the reaction CH3NH* → CH3N* + H* on Si-terminated IrSi(011) (axes b < a < c); harmonic transition-state theory on RPBE//rev-vdW-DF2; log10 of the forward rate constant in s⁻¹ (200 °C) -4.6; log10 of the forward rate constant in s⁻¹ (300 °C) -1.7; log10 of the forward rate constant in s⁻¹ (400 °C) 0.3; log10 of the backward rate constant in s⁻¹ (300 °C, per site at unit coverages) 9.7
the reaction MoH(Cp)* → MoH* + (Cp)* on Mo(110); harmonic transition-state theory on optB88-vdW//rev-vdW-DF2 (remark: the same calculation in rev-vdW-DF2 missed its lab check on barriers); log10 of the forward rate constant in s⁻¹ (200 °C) 8.9; log10 of the forward rate constant in s⁻¹ (300 °C) 9.6; log10 of the forward rate constant in s⁻¹ (400 °C) 10.1; log10 of the backward rate constant in s⁻¹ (300 °C, per site at unit coverages) 11.3
elementary step CH3CNC* + O* → CH2CNC* + OH* on Rh(111); harmonic transition-state theory on RPBE//rev-vdW-DF2; log10 of the forward rate constant in s⁻¹ (200 °C, per site at unit coverages) -0.4; log10 of the forward rate constant in s⁻¹ (300 °C, per site at unit coverages) 1.7; log10 of the forward rate constant in s⁻¹ (400 °C, per site at unit coverages) 3.2; log10 of the backward rate constant in s⁻¹ (300 °C, per site at unit coverages) 7.6
reaction RuCp2* → Ru(Cp)* + (Cp)* on Ru(0001) precovered with 10.1 H per nm², supercell area of 1.59 nm²; harmonic transition-state theory on optB88-vdW//rev-vdW-DF2 (remark: the same calculation in rev-vdW-DF2 missed its lab check on clean surfaces' barriers; the search may have missed a lower arrangement of the layer; DFT didn't follow the whole path; may be too fast, as any rise to the separated fragments isn't counted); log10 of the forward rate constant in s⁻¹ (200 °C) -1.7; log10 of the forward rate constant in s⁻¹ (300 °C) 0.7; log10 of the forward rate constant in s⁻¹ (400 °C) 2.5; log10 of the reaction probability per collision from the gas (300 °C, if the layer doesn't block it) -7.9
dissociation of adsorbed ScCl2 to adsorbed ScCl and Cl on Sc/Si-terminated ScSi(010) (unit cell with c < a < b); harmonic transition-state theory on optB88-vdW//rev-vdW-DF2 (remark: the same calculation in rev-vdW-DF2 missed its lab check on barriers; the program warned about an electronic state; no saddle was found on the path); log10 of the forward rate constant in s⁻¹ (200 °C) 3.4; log10 of the forward rate constant in s⁻¹ (300 °C) 5.2; log10 of the forward rate constant in s⁻¹ (400 °C) 6.4; log10 of the backward rate constant in s⁻¹ (300 °C, per site at unit coverages) 12.1
reaction Ti(N(CH3)2)3(Cp)* + H* → Ti(N(CH3)2)3* + CpH* on Si-terminated C54-TiSi2(111); harmonic transition-state theory on rev-vdW-DF2 (remark: this method missed its lab check on barriers; the saddle is only one stage's, and another may be higher; DFT didn't follow the whole path); log10 of the forward rate constant in s⁻¹ (200 °C, per site at unit coverages) -5.4; log10 of the forward rate constant in s⁻¹ (300 °C, per site at unit coverages) -1.9; log10 of the forward rate constant in s⁻¹ (400 °C, per site at unit coverages) 0.6; log10 of the backward rate constant in s⁻¹ (300 °C, per site at unit coverages) -1.1
reaction CoCl* + H* → Co* + HCl* on Al/Co-terminated CoAl(110); harmonic transition-state theory on rev-vdW-DF2 (remark: this method missed its lab check on barriers; the program warned about an electronic state; no saddle was found on the path); log10 of the forward rate constant in s⁻¹ (200 °C, per site at unit coverages) -7.3; log10 of the forward rate constant in s⁻¹ (300 °C, per site at unit coverages) -3.4; log10 of the forward rate constant in s⁻¹ (400 °C, per site at unit coverages) -0.7
loss of one Br atom from adsorbed TiNBr2 to the N/Ti-terminated TiN(100) surface, leaving TiNBr* and Br*; harmonic transition-state theory on RPBE//rev-vdW-DF2 (remark: the saddle has no imaginary mode on a rigid slab); log10 of the forward rate constant in s⁻¹ (200 °C) -1.0; log10 of the forward rate constant in s⁻¹ (300 °C) 1.4; log10 of the forward rate constant in s⁻¹ (400 °C) 3.1; log10 of the backward rate constant in s⁻¹ (300 °C, per site at unit coverages) 8.8
Ir(C2H4)2(ads) → Ir(C2H4)(ads) + C2H4(ads) on Ir(111); harmonic transition-state theory on optB88-vdW//rev-vdW-DF2 (remark: the same calculation in rev-vdW-DF2 missed its lab check on barriers); log10 of the forward rate constant in s⁻¹ (200 °C) 9.8; log10 of the forward rate constant in s⁻¹ (300 °C) 10.3; log10 of the forward rate constant in s⁻¹ (400 °C) 10.6; log10 of the backward rate constant in s⁻¹ (300 °C, per site at unit coverages) 8.2
reaction SiCl4* → SiCl3* + Cl* on Si-terminated PtSi(011) (axes b < a < c) precovered with 15.8 Si per nm², supercell area of 1.58 nm²; harmonic transition-state theory on rev-vdW-DF2 (remark: this method missed its lab check on clean surfaces' barriers; the search may have missed a lower arrangement of the layer; may be too fast, as any rise to the separated fragments isn't counted); log10 of the forward rate constant in s⁻¹ (200 °C) 6.3; log10 of the forward rate constant in s⁻¹ (300 °C) 7.3; log10 of the forward rate constant in s⁻¹ (400 °C) 8.1; log10 of the reaction probability per collision from the gas (300 °C) -4.9
surface reaction CH3CCH_ads → CH3CC_ads + H_ads on single-crystal Ni(111); harmonic transition-state theory on r²SCAN+rVV10//rev-vdW-DF2 (remark: the same calculation in rev-vdW-DF2 missed its lab check on barriers); log10 of the forward rate constant in s⁻¹ (200 °C) 3.6; log10 of the forward rate constant in s⁻¹ (300 °C) 5.4; log10 of the forward rate constant in s⁻¹ (400 °C) 6.7; log10 of the backward rate constant in s⁻¹ (300 °C, per site at unit coverages) 6.7; log10 of the reaction probability per collision from the gas (300 °C) 0.0
H atom transfer from adsorbed CHOH to the Si-terminated CoSi2(111) surface, leaving HCO*; harmonic transition-state theory on rev-vdW-DF2 (remark: this method missed its lab check on barriers); log10 of the forward rate constant in s⁻¹ (200 °C) 8.0; log10 of the forward rate constant in s⁻¹ (300 °C) 8.9; log10 of the forward rate constant in s⁻¹ (400 °C) 9.5; log10 of the backward rate constant in s⁻¹ (300 °C, per site at unit coverages) 4.0
bond scission in CH3CH2CH2* yielding CH3CH2CH* + H* on hexagonal MoSi2(10-11) terminated by Si atoms; harmonic transition-state theory on RPBE//rev-vdW-DF2; log10 of the forward rate constant in s⁻¹ (200 °C) 3.2; log10 of the forward rate constant in s⁻¹ (300 °C) 4.8; log10 of the forward rate constant in s⁻¹ (400 °C) 6.0; log10 of the backward rate constant in s⁻¹ (300 °C, per site at unit coverages) 3.8
the reaction SiClN(C(CH3)(NCH(CH3)2))(CH(CH3)2)* → SiN(C(CH3)(NCH(CH3)2))(CH(CH3)2)* + Cl* on Si-terminated NiSi2(111); harmonic transition-state theory on RPBE//rev-vdW-DF2; log10 of the forward rate constant in s⁻¹ (200 °C) 7.3; log10 of the forward rate constant in s⁻¹ (300 °C) 8.3; log10 of the forward rate constant in s⁻¹ (400 °C) 8.9; log10 of the backward rate constant in s⁻¹ (300 °C, per site at unit coverages) 4.3
surface reaction Ru(cyclo[CCHCHCHCHCH])(ads) → Ru(ads) + cyclo[CCHCHCHCHCH](ads) on RuAl(100) (Al termination); harmonic transition-state theory on optB88-vdW//rev-vdW-DF2 (remark: the same calculation in rev-vdW-DF2 missed its lab check on barriers; only an estimate, as no saddle converged); log10 of the forward rate constant in s⁻¹ (200 °C) 6.0; log10 of the forward rate constant in s⁻¹ (300 °C) 7.3; log10 of the forward rate constant in s⁻¹ (400 °C) 8.2; log10 of the backward rate constant in s⁻¹ (300 °C, per site at unit coverages) 11.4
surface reaction Ta(CH3)2* + H* → Ta(CH3)* + CH4* on the Al-terminated Al3Ta(110) surface; harmonic transition-state theory on RPBE//rev-vdW-DF2 (remark: a lower minimum lies just before the saddle); log10 of the forward rate constant in s⁻¹ (200 °C, per site at unit coverages) 4.6; log10 of the forward rate constant in s⁻¹ (300 °C, per site at unit coverages) 6.0; log10 of the forward rate constant in s⁻¹ (400 °C, per site at unit coverages) 6.9